Computed values

Compound	Space group	System	Theory	Result
ScHfP₂	P4/mmm	-	PBEsol	near-Fermi-level density of states (DOS, window half-width ≈ 0.2 eV) 0.315 states/eV per atom; mean magnitude of the group velocity on the Fermi surface 7.632 10⁵ m/s
RhRu₄Ni₃	P2/m	-	vdW-DF3-opt2	near-Fermi-level density of states (DOS, window half-width ≈ 0.2 eV) 1.369 states/eV per atom
MoPt₂	Immm	under 8 GPa pressure	revTPSS	near-Fermi-level density of states (DOS, window half-width ≈ 0.2 eV) 0.588 states/eV per atom; mean magnitude of the group velocity on the Fermi surface 5.527 10⁵ m/s
Sc₃Ni₂Ag	P4/mmm	+1.2% (100) biaxial strain	r²SCAN	near-Fermi-level density of states (DOS, window half-width ≈ 0.2 eV) 0.690 states/eV per atom; ΔE vs. the undeformed cell 1.921 meV/atom; average in-plane normal stress (+ tensile, − compressive) 1.676 GPa